Task: estimate the r²SCAN+rVV10 result for ScSbTe₃ (Pnma) (at 300 kelvin).
Answer: force from third-order IFCs as % of that from second-order IFCs at classical thermal displacements 21, percentage contribution of four-phonon processes to the scattering of heat-carrying phonons 14 and off-diagonal contribution to lattice thermal conductivity in percent 6

Task: estimate the r²SCAN result for kieserite (MgSO₄·H₂O).
Answer: static dielectric constant ε_0 5.8
As measured, it has a static permittivity of 8.2 (kieserite, natural mineral).

Task: estimate the HSE06+SOC result for holes in NbP2 (C2/m).
Answer: peak thermoelectric power factor per relaxation time at 300 K 8.8 ×10¹⁰ W/(m K² s), peak thermoelectric power factor per relaxation time at 600 K 25 ×10¹⁰ W/(m K² s) and peak thermoelectric power factor per relaxation time at 900 K 38 ×10¹⁰ W/(m K² s)

Task: estimate the r²SCAN+SOC result for conduction electrons in PtIn₆Si₂O₉ (Fm3̄m).
Answer: S (900 K, doping 1e+18 cm⁻³) -618 uV/K, S (900 K, doping 1e+19 cm⁻³) -421 uV/K, S (900 K, doping 1e+20 cm⁻³) -230 uV/K and S (900 K, doping 1e+21 cm⁻³) -78 uV/K

Task: estimate the r²SCAN+SOC result for conduction electrons in beta-copper iodide (P3̄m1).
Answer: S (600 K, doping 1e+18 cm⁻³) -411 uV/K, S (600 K, doping 1e+19 cm⁻³) -221 uV/K and S (600 K, doping 1e+20 cm⁻³) -82 uV/K

Q: What does r²SCAN+SOC give for p-type conduction in RbSc₃F₁₀ (Pmma) (remark: The holes are so heavy that they may hop rather than move in bands, which the calculation assumes)?
A: The S (600 K, doping 1e+18 cm⁻³) is 795 uV/K, the S (600 K, doping 1e+19 cm⁻³) is 597 uV/K, the S (600 K, doping 1e+20 cm⁻³) is 398 uV/K and the S (600 K, doping 1e+21 cm⁻³) is 193 uV/K.

Task: estimate the r²SCAN result for NaAlO₂ (sodium metaaluminate) (Pna2₁).
Answer: highest LO frequency of the IR-active modes 922 1/cm

Task: estimate the r²SCAN+rVV10 result for (H3O)BF4 (P-1).
Answer: upper limit of the phonon spectrum 3341 1/cm, highest zone-center longitudinal optical phonon frequency 3341 1/cm, mean vibrational frequency 867 1/cm, θ_D (from mean phonon frequency) 1663 K, widest gap in the phonon density of states 1390 1/cm and energy of zero-point lattice vibrations 161.2 meV atom⁻¹